Task: estimate the r²SCAN+rVV10 result for CuNi2W [I-4m2, no. 119] (with the lattice vectors of WPtNi2).
Answer: theoretical band gap 0.00 eV

Task: estimate the r2SCAN result for MgZnSSe [P-4m2] (+2% biaxial strain in the (001) plane).
Answer: E_strain 3.676 meV atom⁻¹ and mean in-plane stress (negative in compression) 1.265 GPa